non-crystalline InGaZnO₄, O atom (bonded to 2 In and 1 Ga at 1.86 to 2.21 Å), no defects, quench #5 by r2SCAN meta-GGA (remark: such values missed their lab check; a learned potential made the glass) => quadrupole coupling C_Q of ¹⁷O 4.39 MHz, field-gradient asymmetry η 0.54
adsorbed ruthenium cluster of 6 atoms on clean IrO₂(110), energetically best mounded or standing shape by r2SCAN+rVV10 (remark: the thin slab distorts) => shortest Ru-Ru distance within the cluster 2.24 Å, shortest distance to a surface O atom 2.02 Å, net Bader charge on the cluster 2.03 e, net Hirshfeld spin moment on the cluster 1.0 μB, adhesion energy against the free cluster frozen in this shape (positive if bound) 13.32 eV
clean TiN(100) surface, Cl atom (bonded to Al, and to Ti of the surface; one of 3 alike) of intact adsorbed AlCl3, surface concentration Γ = 0.86 nm⁻² by PBEsol ΔSCF on r2SCAN+rVV10 geometries (remark: its lab check passed, but had no case like this) => core-level Cl 2p3/2 binding energy (from the Fermi level, calibrated to one measured line) 200.22 eV
splitting of chemisorbed CH₃C(CH₃)N into adsorbed CH₃C(CH₂)N and a hydrogen adatom on Si-terminated CoSi₂(111) by RPBE//rev-vdW-DF2 => activation barrier from the adsorbed reactant 1.67 eV
LiNbO3-type lithium metatantalate, phosphorus interstitial, best-case growth conditions for incorporation, μ_P = -0.16 eV with the elemental standard state as zero by r2SCAN with HSE06 band edges (remark: a lower state may be missing; not checked against measurements) => formation energy with Fermi level at valence band top (charge +4) -9.98 eV, formation energy with Fermi level at valence band top (charge +3) -7.43 eV, formation energy with Fermi level at valence band top (charge +1) 1.35 eV, formation energy with Fermi level at valence band top (charge 0) 5.91 eV, formation energy with Fermi level at valence band top (charge -1) 9.41 eV, formation energy with Fermi level at valence band top (charge -2) 14.66 eV
aqueous SiH(NH₂)₂-NHSiH₃ + H₃O⁺ reaction (acid hydrolysis of the Si–N bond, cluster model of hydrogen-rich nitride or polysilazane), 1 M etchant, 3 more waters treated explicitly, associative channel by ωB97M-V/SMD//B3LYP-D4 (remark: this method missed its lab check) => electronic energy of the reactant complex relative to the separated reactants -83.1 kJ/mol, electronic energy of the first transition state relative to the separated reactants (Si-O forms) -79.5 kJ/mol, electronic energy of the first intermediate relative to the separated reactants (adduct) -102.4 kJ/mol, electronic energy of the second transition state relative to the separated reactants (H transfer) -89.8 kJ/mol, electronic energy of the second intermediate relative to the separated reactants (adduct) -86.1 kJ/mol, electronic energy of the third transition state relative to the separated reactants (2 H transfers) -83.9 kJ/mol
amorphous Al₂O₃ film surface with an areal OH density of 7.2/nm², reaction O-H* + MoO2Cl2 → O-MoO2Cl* + HCl at a full inhibitor layer of butyltrihydroxysilane (bound by Si(nBu)(OH)3 + OH* → SiC4H11O3* + H2O; 3.6 per nm²), less one molecule per cell,, 1.11 nm² periodic slab, gas held at 10 Pa by transition-state theory on ωB97M-V//r2SCAN+rVV10 (remark: not checked against measurements; an unconfirmed saddle; one patch of a glass that a learned potential made; the separated products may be too high; the slab has a lower form; with estimated vibrations) => log10 of the net rate per site in s⁻¹, ignoring competing reactions (250 °C) 4.2, log10 of the net rate per site in s⁻¹, ignoring competing reactions (400 °C) 4.1, log10 of the net rate per site in s⁻¹, ignoring competing reactions (550 °C) 3.9
beta-trisilicon tetranitride, manganese-for-silicon substitution, charge -2, spin 5/2, about Cs symmetry, nucleus: Si with 4 N at 1.65 to 1.76 Å, 3.04 Å from the atom with the most spin, mean of 2 alike by HSE06 hybrid DFT (remark: the isotropic part lacks core polarization) => isotropic ²⁹Si hyperfine coupling a -4.49 MHz, axial ²⁹Si hyperfine coupling b (A∥ = a + 2b) -0.54 MHz
third transition state in the aqueous cleavage of the Si-O bond of Si(OH)2-O in the ring Si(OH)2O(Si(OH)2O) (a cluster model of strained SiO2) by H3PO4, 3 further explicit waters, etchant at 1 mol/L, associative path; at this point: Si-O breaks and 3 H transfers by ωB97M-V/SMD//B3LYP-D4 => Si-O Wiberg bond order (bond to the leaving group) 0.40, intrinsic atomic orbital charge on the central Si 1.90 e, intrinsic atomic orbital charge on the leaving O -0.93 e
nickel disilicide [Fm3̄m, #225], unsupported (110) film with a thickness of 3.05 nm, made, 16 ML, T = 300 K, I ∥ [11̄0], atomic-sphere projection by r2SCAN meta-GGA => share of the ballistic conductance carried by surface states (over 75% of their weight within 5 Å of the surface) 7 %
isolated neutral P–Xe diatomic system, lowest state identified, atoms colliding head-on, vs. initial relative kinetic energy by scalar-relativistic Hartree-Fock (remark: not checked against measurements) => distance of closest approach (at 1000 eV) 0.578 Å, distance of closest approach (at 3000 eV) 0.3864 Å
F on O's site in a stack of amorphous HfO₂ between Ru(0001) electrodes, 9.1 angstrom from the electrode's outer atomic plane at interface no. 1, inside non-crystalline HfO₂, bonding partners 3 Hf, 10.5×10¹³ per square centimetre by r2SCAN meta-GGA (remark: one site in one model) => charge state at the electrode's Fermi level 1 e, number of Bader electrons that the electrode gains from the defect 0.36, Bader charge of the F atom -0.80 e, length of the F atom's shortest bond, to Hf 2.09 Å
hydroxylated rutile SnO2(110), with 4.7 terminal OH and 4.7 bridging OH per nm², reaction O-H* + SiMe3(NMe2) → O-SiMe3* + HNMe2 (SiMe3(NMe2) = (dimethylamino)trimethylsilane), 1.29 nm² cell by r2SCAN+rVV10 (remark: not checked against measurements; sensitive to the slab's thickness) => reaction energy (from the separated reactants to the adsorbed products) -0.79 eV, reaction energy (from the separated reactants to the separated products) -0.29 eV, reaction energy (from the separated reactants to the separated products, with the surface annealed) -0.80 eV, desorption energy of the gaseous product 0.50 eV
amorphous SiO₂ film surface with an areal OH density of 4.1/nm², reaction Ru(C6H6)(chd) → Ru(C6H6)* + chd (Ru(C6H6)(chd) = (benzene)(1,3-cyclohexadiene)ruthenium) at a full inhibitor layer of acetic acid (bound by AcOH + OH* → C2H3O2* + H2O; 3.4 per nm²), 1.45 nm² periodic slab, gas held at 10 Pa by transition-state theory on HSE06-D3(BJ)//r2SCAN+rVV10 (remark: not checked against measurements; from a constrained structure, not a true saddle; one patch of a glass that a learned potential made; the constraint may raise the top; the products lie above the transition state; the separated products may be too high; the slab has a lower form; with estimated vibrations) => log10 of the net rate per site in s⁻¹, ignoring competing reactions (150 °C) -30.2, log10 of the net rate per site in s⁻¹, ignoring competing reactions (250 °C) -24.7, log10 of the net rate per site in s⁻¹, ignoring competing reactions (350 °C) -20.9
amorphous oxide with a metal composition of In:Ga:Zn = 4:1:1, O atom (bonded to 1 In, 1 Ga and 1 Zn; to 2 In and 1 Ga without the defect; 4.00 Å from the defect) at an O vacancy holding one H (charge -1; as H on metal; the missing O was bonded to 2 In, 1 Ga and 1 Zn; nearest metals Zn at 1.8 Å, In at 1.8 Å, Zn at 2.5 Å, In at 2.7 Å and In at 3.5 Å) by LAK on r2SCAN geometries (remark: such values missed their lab check; a learned potential made the glass; it may ionize in a larger cell; metals trap two of the electrons, and in HSE06 such forms are almost never as stable as charge +1) => quadrupole coupling C_Q of ¹⁷O 4.61 MHz
freestanding ZrO₂ membrane with (001) faces and 6 cation layers, derived from the polar oIII polymorph (Pca2_1), c as polar axis, both surfaces NH-substituted (1 NH for 1 O per 27 Å² on each), P+ and P− faces as cut by r2SCAN+rVV10 (remark: not checked against measurements; the film left that phase as it relaxed, and what it became depends on the search) => mean bond length of O bound to 4 cations (at the polarization's negative face) 2.24 Å, mean Bader charge of O bound to 4 cations (at the polarization's negative face) -1.38 e
isolated neutral Sb–Tl diatomic system, lowest state identified, atoms colliding head-on, vs. initial relative kinetic energy by scalar-relativistic ωB97M-V (remark: not checked against measurements) => distance of closest approach (at 300 eV) 1.039 Å, distance of closest approach (at 1000 eV) 0.777 Å, distance of closest approach (at 3000 eV) 0.571 Å
alpha-gallia, hafnium-for-gallium substitution, defect charge of +1 by r2SCAN + T-matrix (remark: not checked against measurements; the defect's scattering is probably a little low; a weak resonance can come from the cell's size) => resonant phonon-scattering frequency 3.0 THz
gas-phase dissociation MoCpMe(CO)⁺ → MoCpMe⁺ + CO by ωB97M-V//ωB97X-D3(BJ) (remark: not checked against measurements) => dissociation energy at 0 K 1.43 eV
bare NiSi(010), in the setting Pnma, whose b is the shortest axis, surface Si atom (bonded to 4 Ni and Si, and to Cl of the adsorbate; level with the adsorbate-free surface's top heavy atom; one of 2 alike) beside reacted Si2Cl6 (split into Cl4Si2 (on Ni and Si) and 2 × Cl (on Si)), coverage 0.89 per nm² by PBEsol ΔSCF on r2SCAN+rVV10 geometries (remark: its lab check passed, but had no case like this; the thin slab distorts; the surface is metastable, as it has a lower form; other products may be lower) => core-level Si 2p3/2 binding energy (from the Fermi level, calibrated to one measured line) 99.97 eV, core-level Si 2p3/2 binding-energy shift (relative to the substrate's own line) 0.21 eV
subsurface B migration toward the (110) surface of Mo, 1.8 B atoms/nm², from the lowest-energy site at a depth of 2.15–4.3 Å to the lowest-energy site within 2.15 Å below the surface by RPBE + harmonic transition-state theory on rescaled rev-vdW-DF2 geometries and vibrations (remark: not checked against measurements) => log10 of the rate constant in s⁻¹ (200 °C) 3.4, log10 of the rate constant in s⁻¹ (300 °C) 5.2, log10 of the rate constant in s⁻¹ (400 °C) 6.5
reaction of SiH(CH₃)₃ with Si₂H₆ to form CH₃Si(CH₃)₂SiH₃ and SiH₄ in the gas phase by ωB97X-D3(BJ) => reaction entropy at 298 K and 1 bar -8.9 J/(mol K), zero-point contribution to the reaction enthalpy -2.7 kJ/mol
amorphous oxide with a metal composition of In:Ga:Zn = 5:1:6, In atom (bonded to 4 O; to 5 O without the defect; 2.54 Å from the defect) at an O vacancy holding one H (charge +1; as H on metal; the missing O was bonded to 2 In and 2 Zn; nearest metals Zn at 2.0 Å, In at 2.3 Å, Zn at 2.4 Å, In at 2.5 Å and Zn at 2.9 Å) by LAK on r2SCAN geometries (remark: such values missed their lab check, which had only other elements; a learned potential made the glass) => quadrupole coupling C_Q of ¹¹⁵In 347 MHz
amorphous oxide with a metal composition of In:Ga:Zn = 2:2:1, Zn atom (neighbours O at 1.94, 1.97, 2.00 and 2.00 Å; nearest metal Ga at 3.05 Å; 2.59 Å from the defect) at interstitial H (charge +1; as a hydroxyl; nearest metals Zn at 2.4 Å, In at 2.4 Å, Zn at 2.6 Å, Ga at 2.7 Å and Zn at 2.9 Å) by HSE06 ΔSCF on r2SCAN geometries (remark: not checked against measurements; a learned potential made the glass; without the cell's charged background, about 0.2 eV higher per unit of positive charge) => core-level Zn 2p binding-energy shift (relative to its element's mean in the defect-free film) 0.30 eV